Simulation summary

With r2SCAN+rVV10 + SOC, we obtain for Ni on N's site in free-standing monolayer h-BN (remark: such values missed their lab check) a (1+/0) CTL above the VBM of 1.56 eV, an ε(+1/0) vs. vacuum of -4.48 eV, a (0/1−) CTL above the VBM of 4.47 eV and an ε(0/-1) vs. vacuum of -1.57 eV.
Calculations on silicon-doped Hf0.5Zr0.5O2, monoclinic P21/c polymorph, 6.25% cation-site doping (Hf15Zr15Si2O64 SQS supercell, one configuration, matched to the polar phase's (111) plane at -3% biaxial strain, own lowest-energy orientation) with r2SCAN+rVV10 (remark: not checked against measurements; the monoclinic phase is strongly distorted) yield a shortest lattice parameter of the pseudocubic cell of 5.006 Å, a pseudocubic lattice parameter b_pc, with a_pc ≤ b_pc ≤ c_pc of 5.128 Å and a largest pseudocubic lattice parameter of 5.336 Å.
Calculations on Mg on Zn's site with added H near the interface of amorphous HfO2 on amorphous InGaZn4O7 (2.3 Å into the amorphous InGaZn4O7 from interface 1) with HSE06 hybrid DFT (remark: one site in one model; not checked against measurements) yield a H dissociation energy to interstitial H 5.8 Å into a-InGaZn4O7, E_F at the VBM of a-InGaZn4O7 of 0.70 eV, a binding energy of H relative to interstitial H at 5.8 Å into the amorphous InGaZn4O7, positive for bound, E_F at the a-InGaZn4O7 midgap of 0.70 eV and a binding energy relative to interstitial H 5.8 Å into amorphous InGaZn4O7, bound positive, Fermi level at the amorphous InGaZn4O7 conduction band edge of 0.70 eV.
With HSE06 hybrid DFT, we obtain for copper at the silicon position (CuSi) in low quartz (SiO2) a distance between Cu and its nearest neighbor O in the +1 charge state of 1.74 Å, a distance of the Cu atom from the lattice site, charge +1 of 0.21 Å, a distance between Cu and its nearest neighbor O in the 0 charge state of 1.78 Å, a distance of the Cu atom from the lattice site, charge 0 of 0.05 Å, a distance between Cu and its nearest neighbor O in the -1 charge state of 1.81 Å and a distance of the Cu atom from the lattice site, charge -1 of 0.20 Å.
With HSE06 on r2SCAN+rVV10 geometries, we obtain for antipolar orthorhombic (Pbca) HfO2 with Zr on 75% of the cation sites, with the dopants filling adjacent cation planes in turn, normal to the polar phase's a axis (unstrained Zr24Hf8O64 supercell) (remark: not checked against measurements) an energy relative to the polar orthorhombic Pca2_1 phase of -9.0 meV per formula unit.
Calculations on Fe on Si's site in diamond cubic Si [Fd-3m] (charge 0, spin 2, about Cs symmetry, nucleus: Si with 4 Si at 2.34 to 2.36 Å, 3.92 Å from the atom with the most spin, mean of 3 alike) with PBEsol on HSE06 geometries (remark: not a gapped ground state in this method; the isotropic part lacks core polarization) yield a ²⁹Si a_iso of -5.42 MHz and an A_dip(²⁹Si) (A∥ = A_iso + 2A_dip) of -1.12 MHz.
With r2SCAN + defect scattering theory, we obtain for interstitial C in CoSi2 [Fm-3m] (having pushed one Co off its site) (remark: not checked against measurements; less reliable, as a host atom has left its site) a residual resistivity increase per at.% of defects, dilute limit of 14.9 μΩ cm per at.%.
With RPBE//r2SCAN+rVV10, we obtain for the reaction O-H* + HfCp(NMe2)3 → O-Hf(C5H5)(NMe2)2* + HNMe2 (first ligand exchange) on hydroxylated monoclinic ZrO2(001), with 7.5 bridging OH per nm² (cell area 1.07 nm²) (remark: r2SCAN+rVV10 missed its lab check on barriers; crowded by its periodic images) an activation energy E_a measured from the adsorbed state of -0.44 eV, a relative energy of the TS (separated reactants = 0) of 1.74 eV and an activation barrier for the reverse reaction, starting from the adsorbed products of 0.91 eV.
With r2SCAN+rVV10, we obtain for a single Nb atom adsorbed on Nb(110) (remark: this method missed its lab check on metal adatoms; functionals disagree on its spin) an adsorption energy referenced to the isolated gas-phase atom (negative if bound) of -5.354 eV.
With transition-state theory on r2SCAN on r2SCAN+rVV10 geometries, we obtain for one Xe atom in methyl-terminated OSG (SiCOH) with Me/Si ≈ 0.33 (Si30C10O55H30 cell) (remark: not checked against measurements; the glass is a bond-switching model; uncertain by an order of magnitude or more; a real film may be far more permeable; in some cells the top is approximate, as no saddle converged) a log10 permeability in mol/(m s Pa) at 25 °C (dilute-gas limit, median of 5 cells) of -35.1, a log10 permeability in mol/(m s Pa) at 200 °C (dilute-gas limit, median of 5 cells) of -27.3 and a log10 permeability in mol/(m s Pa) at 400 °C (dilute-gas limit, median of 5 cells) of -23.4.
With RPBE-D3//r2SCAN+rVV10, we obtain for SiH2 precursor or reactant on an unpassivated monoclinic HfO2(-111) surface (molecular adsorbate, areal density 0.76 nm⁻²) (remark: not checked against measurements; a bond of the surface opens) an adsorption energy (negative if bound) of -1.52 eV.
With r2SCAN-D4//ωB97X-D3(BJ), we obtain for the gas-phase dissociative ionization e⁻ + ZnEt(iBu) → ZnEt + iBu⁺ (rearranged) + 2 e⁻ (remark: not checked against measurements) an E_th (thermochemical, 0 K) of 9.16 eV.